compound	space group	case	functional	remark	result
AbbA-BccB-CaaC-AccA-stacked 4-layer GaSe	-	site letters run upward through the stack, cations lowercase and anions uppercase	optB86b-vdW	not checked against measurements; sensitive to the choice of valence shells	interlayer spacing between layers 1 and 2 from the bottom (nearest atomic planes) 3.212 Å; interlayer spacing between layers 2 and 3 from the bottom (nearest atomic planes) 3.208 Å; interlayer spacing between layers 3 and 4 from the bottom (nearest atomic planes) 3.244 Å
GaAs	F-43m, #216	As_Ga at the Ga core of the Lomer edge dislocation, Burgers vector 1/2⟨110⟩, line along ⟨110⟩, glide plane (001), core structure: 5/7 ring, one defect per 16.0 Å of line	r²SCAN	this method missed its lab check in Si; includes the potential of a charged line, which depends on the cell; the crystal between the cell's cores is strongly sheared	defect–dislocation binding energy for q = +2, positive for attraction 2.10 eV
additional B atom in a-Ti$_{35}$Si$_{22}$N$_{43}$	-	one cell, migration-limiting saddle on the easiest endless route, neighbours N 1.44 Å, Ti 2.14 Å, Ti 2.23 Å, Ti 2.30 Å, zero-point energy not included	RPBE on rescaled r2SCAN geometries	not checked against measurements; an unconverged hop may be higher; for H in metallic glasses such barriers are mostly above the measured ones; a learned potential made the glass	E$_{perm}$ per atom vs. α-rhombohedral B 1.42 eV; activation energy for diffusion 1.81 eV
Li diffusion along the coincidence interface of Rh(111) with Al-terminated α-Al$_{2}$O$_{3}$(0001)	-	commensurate 3:1 interface supercell, rotated 30°, Al$_{2}$O$_{3}$ strained -2.2%/-2.2%	r²SCAN	this method missed its lab check; an idealized interface; the cell's two interfaces act on each other across the thin layer	energy of substitutional Li relative to the lowest-energy Li configuration there 0.34 eV; relative stability of the Li_Rh–V_Rh pair (energy above the most stable Li state there) 0.62 eV; relative energy of the Li interstitial or interstitialcy, referenced to the most stable Li state there 0.00 eV
Si$_{3}$Ge (P-4m2) doped with cadmium to 7.5×10²⁰ cm⁻³ (6.25% of the germanium sites)	-	non-SOC calculation, ordered alloy host at its undoped r2SCAN lattice constants, periodic neutral impurity array	HSE06 on r2SCAN geometries	not checked against measurements; its carriers are neither clearly free nor bound; the valence band edge is ill-defined	calculated majority-spin in-gap impurity band centroid above the valence band edge 0.17 eV; calculated low-energy edge of the spin-majority impurity band (IB) in the forbidden gap, measured from the VB top -0.01 eV; calculated majority-spin in-gap impurity band maximum above the valence band edge 0.33 eV; proportion of majority-spin in-gap impurity band states occupied by electrons 49 %; Cd site-projected character of the majority-spin impurity band (IB) within the bandgap 12 %; proportion of the impurity-induced majority-spin gap states on the cadmium atom's nearest neighbours 22 %
all-amorphous Al$_{2}$O$_{3}$-on-InGaZnO$_{4}$ stack	-	O atom (bonded to 1 Ga at 1.91 Å, 1 Sn at 2.03 Å and 1 In at 2.14 Å; bonded to the added Sn; 1.5 Å into the amorphous InGaZnO4 from the interface) at Sn on Ga's site with added F (charge 0; 2.8 Å into the amorphous InGaZnO4 from the interface) in a stack	r2SCAN ΔSCF on HSE06 geometries	atoms' shifts narrowly missed their lab check; one small model of the interface; includes a wider rearrangement of the stack	oxygen 1s binding energy minus its average over the interior of the amorphous InGaZnO$_{4}$ lacking the defect 0.07 eV
ZrC	Fm-3m, #225	iron replacing carbon ($\mathrm{Fe_{C}}$), rich limits from the elemental reference phases or the onset of spontaneous vacancy formation, neglecting secondary compound phases	r²SCAN	not checked against measurements	solution energy of Fe under Zr-rich conditions, relative to bulk Fe 4.21 eV; solution energy of Fe under C-rich conditions, relative to bulk Fe 5.35 eV
gaseous Cr(C2H4)(CO)4	-	name: tetracarbonyl(ethylene)chromium	binary-encounter-Bethe (BEB) theory on Hartree-Fock orbitals with an ωB97M-V threshold	not checked against measurements	total ionisation cross section σ$_{ion}$ for 50 eV electrons 16.2 Å²; total ionisation cross section σ$_{ion}$ for 70 eV electrons 18.1 Å²; total ionisation cross section σ$_{ion}$ for 100 eV electrons 18.6 Å²; total ionisation cross section σ$_{ion}$ for 200 eV electrons 16.0 Å²; total ionisation cross section σ$_{ion}$ for 500 eV electrons 10.0 Å²; total ionisation cross section σ$_{ion}$ for 1000 eV electrons 6.24 Å²
H/Si(111) at a coverage of one H on every top-layer Si atom	-	etch step (*Si)SiBr3 + HBr(g) → *SiH + SiBr4(g) (HBr breaking the last Si-Si back bond; once the site has reacted with 2 HBr), simulation cell of 1.15 nm²	RPBE//r2SCAN+rVV10	not checked against measurements; may include the relief of strain in an etched pit	reaction energy from separated reactants to separated products -2.02 eV; energy of the adsorbed products relative to the separated reactants -1.81 eV; desorption energy of the gas-phase product -0.21 eV
Sb at the Σ19 (116)[1-10] STGB in bcc Mo	-	0.61 nm² per solute atom	PBEsol	only its sign in r2SCAN was checked against measurements	Rice-Wang ΔW$_{sep}$ per solute, most favorable free-surface site on either side of the fracture (< 0 embrittling) -2.09 eV
aqueous-phase Si–N bond breaking by HF in silicon nitride modeled by the Si(NH$_{2}$)$_{2}$(OH)-NHSiH$_{3}$ cluster	-	associative pathway, 6 additional explicit waters, etchant concentration 1 mol/L	PBE0-D3(BJ)/SMD//B3LYP-D4	this method missed its lab check; in ωB97M-V/SMD it lies below a neighboring minimum, so is no barrier from that side	G(TS6) − G(separated reactants), H transfer, 25 °C -30.6 kJ/mol
amorphous Al3O3N	-	one Kr atom, at one cell's bottleneck, in a ring of 5 Al, 3 N and 2 O atoms, centred 1.85 Å from the nearest atom of the undisturbed glass, closest contact Kr to Al 2.33 Å	PBE0-D3(BJ) on r2SCAN+rVV10 geometries	not checked against measurements; a learned potential made the glass; bonds of the glass change; a lower path may be missing	permeation barrier (highest point on the lowest-barrier path through the glass, relative to the free gas) 7.43 eV; migration barrier from the lowest-energy site to the highest saddle point on the most favorable path through the glass 4.78 eV
zircon-type HfSiO$_{4}$	-	vacancy-phosphorus pair ($\mathrm{V_{Hf}}$–$\mathrm{P_{Si}}$), charge -3, atom: P with 4 O at 1.50 to 1.58 Å, part of the defect	r²SCAN	-	ground-state Bader charge of P 3.76 e
HfZrO$_{4}$	Pc, #7	lanthanum-gallium pair ($\mathrm{La_{Hf}}$–$\mathrm{Ga_{Hf}}$), polar orthorhombic phase, Hf and Zr in alternate (001) planes, charge -1, spin 1/2, about C1 symmetry, nucleus: Zr with 7 O at 2.05 to 2.32 Å, 2.15 Å from the atom with the most spin	r2SCAN on HSE06 geometries	this charge is never the stable one; the isotropic part lacks core polarization; in a test radical the isotropic part was over 25% off the all-electron value	axial hyperfine parameter b of ⁹¹Zr (defined by A∥ = a + 2b) -4.03 MHz
α-Al$_{2}$O$_{3}$	R-3c, #167	lanthanum-carbon pair ($\mathrm{La_{Al}}$–$\mathrm{C_{Al}}$), charge 0, spin 1/2, about C1 symmetry, nucleus: O with 3 Al at 1.79 to 1.84 Å, 2.45 Å from the atom with the most spin	HSE06	-	isotropic hyperfine parameter a for ¹⁷O -19.3 MHz; ¹⁷O dipolar hyperfine coupling T (A∥ = a$_{iso}$ + 2T) -5.47 MHz; ¹⁷O nuclear quadrupole coupling e²Qq/h 3.76 MHz; EFG asymmetry (V$_{xx}$ − V$_{yy}$)/V$_{zz}$ 0.50; site spin magnetisation (Voronoi-cell integration) 0.033 electrons; PAW-sphere s spin population of the atom 0.002 electrons
SiF$_{3}$N(CH$_{3}$)$_{2}$* → N(CH$_{3}$)$_{2}$* + SiF$_{3}$* on the Si-terminated ZrSi$_{2}$(021) surface (c < a < b)	-	-	r2SCAN+rVV10//rev-vdW-DF2	not checked against measurements	reaction energy at infinite separation of the adsorbed species -1.27 eV
Co	P6$_{3}$/mmc, #194	[0001] step on the (10-10) surface, (2-1-10) vicinal slab, no reconstruction, step height 1 layer, terrace width 3.7 Å, short first interlayer spacing on the terrace, lowest-energy step-edge termination (PBEsol), minimum coordination number 7 at Co, mean for Co sites of coordination number 11 within 2.92 Å	PBEsol	-	displacement Δz from the ideal bulk site along the outward normal of the vicinal surface 0.05 Å; mean signed deviation of bond lengths from their bulk values -0.4 %; occupied d-band center relative to the Fermi level -2.24 eV; local magnetic moment 1.59 μB
bare β-Si3N4(0001)	-	C atom (bonded to 2 F and C) of intact adsorbed hexafluorobutadiene, coverage 0.67 per nm²	HSE06 ΔSCF on r2SCAN+rVV10 geometries	not checked against measurements; the surface is metastable, as it has a lower form; at best metastable, as a reacted form is lower; less sure, as electrons probably drifted into a level that the hole pulls down	ΔE$_{B}$(C 1s) relative to C coordinated by 2 F and one C in C$_{4}$F$_{6}$ gas 0.36 eV
amorphous In-Ga-O with In:Ga = 1:5	-	H atom (neighbours Ga at 1.55 Å (which has 3 O); nearest O at 2.62 and 2.77 Å) at interstitial H (charge -1; as H on metal; nearest metals Ga at 1.6 Å, Ga at 2.9 Å, In at 3.4 Å, In at 3.4 Å and Ga at 3.5 Å)	HSE06 on r2SCAN geometries	such values missed their lab check, which had only other elements; a learned potential made the glass; usually not the lowest form at this charge	NQCC C_Q for ²H 0.079 MHz; electric-field-gradient (EFG) asymmetry η 0.01
HI adsorbed on Ru(0001) precovered with 6.9 Cl per nm²	-	1.02 nm² cell	rev-vdW-DF2	-	shortest adsorbate-to-substrate I–Ru bond distance 2.77 Å; iodine–hydrogen bond length in the adsorbate 1.65 Å
amorphous Ga-Zn-O with Ga:Zn = 1:1	-	O atom (of a hydroxyl; neighbours Ga at 1.90 Å (which has 4 O), Zn at 2.14 Å (4 O), Zn at 2.33 Å (4 O); H at 0.989 Å; 0.99 Å from the defect) at interstitial H (charge +1; as a hydroxyl; nearest metals Ga at 2.4 Å, Ga at 2.6 Å, Zn at 2.6 Å, Zn at 2.6 Å and Zn at 2.6 Å), smeared by 1 eV, energy axis anchored to the peak position measured for ZnO	r2SCAN with a full core hole	such values missed their lab check; a learned potential made the glass; includes a lasting rearrangement of the glass	O K-edge onset energy (σ = 0.25 Mb) 533.69 eV; intensity-weighted mean energy of the O K-edge absorption (528–548 eV) 539.51 eV; energy position of peak 1 of 2 in the O K-edge X-ray absorption near-edge structure 535.7 eV; energy position of oxygen K-edge XANES peak 2 of 2 538.4 eV
amorphous In-Zn-O with In:Zn = 5:1	-	O atom (bonded to 4 In; 2.87 Å from the defect) at an O vacancy with one H 3.4 Å away (charge -1; as H on metal; the missing O was bonded to 3 In and 1 Zn; the metals nearest to the vacant site are In at 1.7 Å, In at 2.0 Å, In at 2.4 Å, In at 2.5 Å and Zn at 3.7 Å)	r²SCAN	such values missed their lab check; a learned potential made the glass; the structure isn't a minimum in HSE06; it may ionize in a larger cell; metals trap two of the electrons, and in HSE06 such forms are almost never as stable as charge +1	oxygen-17 quadrupolar coupling C_Q -3.36 MHz; electric-field-gradient (EFG) asymmetry η 0.87
the reaction SiH2I2* → SiHI2* + H* on Si-terminated IrSi(011) (axes b < a < c) precovered with 2.5 CH2CHCH2 per nm²	-	1.57 nm² cell	r2SCAN+rVV10//rev-vdW-DF2	not checked against measurements; it may split as it lands; the layer rearranges into a higher form than its reference, and a lower one may exist	reaction energy at infinite separation of the adsorbed species -1.97 eV
gas-phase oxidative-addition pathway from NiCl$_{2}$ + N$_{2}$H$_{4}$ to Ni(NH$_{2}$)$_{2}$Cl$_{2}$	-	-	PBE0-D3(BJ)//ωB97X-D3(BJ) (ωB97X-V for some structures)	the same calculation in ωB97M-V missed its lab check on transition metals' reaction enthalpies; spin-contaminated; a species has a lower, rearranged form; the path may end in a higher isomer of the product	heat of reaction ΔH at 298 K 32.9 kJ/mol
second intermediate in the aqueous oxidation of the Si-P bond of SiH2(OH)-PH2 (a cluster model of phosphorus-doped silicon) by H2SO5	-	3 further explicit waters, etchant at 1 mol/L, its parts already together, multistep oxidation; at this point: with the bond whole after the oxidant has split	B3LYP-D4/C-PCM	-	Si–P distance to the leaving group 2.298 Å
hydrogen-doped α-Ga$_{2}$O$_{3}$, R-3c, with H substituting for 1.04% of the O atoms (6.5×10²⁰ /cm³)	-	periodically repeated neutral dopants, lattice constants fixed at the undoped r2SCAN values, no SOC	r²SCAN	the same calculation in HSE06 missed its lab check	electron effective mass from the plasma frequency 0.411 m₀; bare plasma frequency ω$_{p}$ 1.47 eV
elementary step SiH$_{3}$CH$_{3}$* → SiH$_{2}$CH$_{3}$* + H* on the F-precovered (5.1 per nm²) Si-terminated PtSi(011) surface, axes b < a < c	-	in-plane cell area 1.58 nm²	RPBE//rev-vdW-DF2	it may split as it lands; the reactant is unbound in this method, so this means little	forward barrier E$_{a}$,fwd, referenced to the adsorbed reactant 0.51 eV
ferroelectric orthorhombic HfO$_{2}$	-	oxygen-silicon pair ($\mathrm{O_{i}}$–$\mathrm{Si_{Hf}}$), charge -1, spin 1/2, about C1 symmetry, nucleus: Hf with 8 O at 2.12 to 2.44 Å, 2.26 Å from the atom with the most spin	HSE06	this charge is never the stable one; the electron may be partly the host's own; the isotropic part lacks core polarization	isotropic hyperfine coupling constant of ¹⁷⁷Hf -17.9 MHz; dipolar ¹⁷⁷Hf hyperfine coupling constant T (A∥ = a$_{iso}$ + 2T) -0.92 MHz
gas-phase dissociative electron attachment e⁻ + Mn(OH)(hfac) → Mn(hfac)⁻ + OH	-	hfac: hexafluoroacetylacetonato	B2GP-PLYP-D3(BJ)//ωB97X-D3(BJ)	not checked against measurements	thermochemical onset at 0 K 2.53 eV
4H-SiC	-	pair made of vanadium replacing silicon and chlorine replacing carbon, 4H polytype, charge +2, spin 1, on the quasi-cubic site of C and the quasi-cubic site of Si, about C3v symmetry, nucleus: C with 4 Si at 1.87 to 1.89 Å, 4.02 Å from the atom with the most spin, mean of 6 alike	PBEsol on HSE06 geometries	-	¹³C Fermi contact term a 4.52 MHz; axial component b of the carbon-13 hyperfine tensor (A∥ = a + 2b) 0.58 MHz; site spin magnetisation (Voronoi-cell integration) 0.009 electrons
zinc-blende ZnS	F-43m, #216	erbium replacing zinc ($\mathrm{Er_{Zn}}$)	r2SCAN with HSE06 band edges	this method missed its lab check	highest stable charge q 1 e; lowest thermodynamically stable charge state 0.00 e
2×1-reconstructed clean Si(001) surface at −3.0% biaxial in-plane strain	-	neutral S atom on Si's site, A = 2.22 nm² per surface cell	r2SCAN+rVV10	-	mean S–host bond length with S in the top atomic layer 2.32 Å; average sulfur–host bond length (sulfur in the second atomic layer) 2.35 Å; mean nearest-neighbour S–host distance in the third atomic layer, between dimer rows 2.43 Å; average S–host bond length, fourth atomic layer, between dimer rows 2.43 Å; mean sulfur–host bond length in the ninth atomic layer 2.41 Å